| Compound | Symmetry | Functional | Remark | Formation energy [eV per atom] |
|---|---|---|---|---|
| Ti2Si | Cmcm | r2SCAN | - | -0.55 |
| PdPt$_{2}$Al | P4/mmm, No. 123 | r2SCAN | - | -0.69 |
| Zr$_{3}$VMoC$_{5}$ | Cm, No. 8 | PBEsol | - | -0.58 |
| ZrTiSe2Te2 | P3m1 | optB88-vdW | doubtful: it includes the strain energy of another functional's geometry | -1.10 |
| C$_{14}$H$_{4}$S$_{12}$ | P-1, No. 2 | HSE06+D3(BJ) | doubtful: it includes the strain energy of another functional's geometry | 0.24 |
| ordered Ni$_{3}$Sn$_{0.25}$Si$_{0.75}$ | P4/mmm, No. 123 | SevenNet-0 (machine-learned potential) | - | -0.38 |
| HfTaSnSe$_{6}$ | P3m1, No. 156 | LDA | doubtful: it includes the strain energy of another functional's geometry | -0.78 |
| monoclinic SnHgLi₂SSe₃ | Cm | PET-OMAD-S (machine-learned potential) | - | -0.69 |
| IrCoGe$_{2}$Si$_{2}$ | R-3m, No. 166 | MACE-MPA-0 (machine-learned potential) | - | -0.29 |
| TiRh$_{5}$ | Cmmm, No. 65 | RPA@r2SCAN | - | -0.39 |
| Ta$_{2}$Mo$_{5}$ | I4/mmm, No. 139 | HSE06 | - | -0.17 |
| SrPtGe$_{3}$ | I4mm, No. 107 | r2SCAN | - | -0.66 |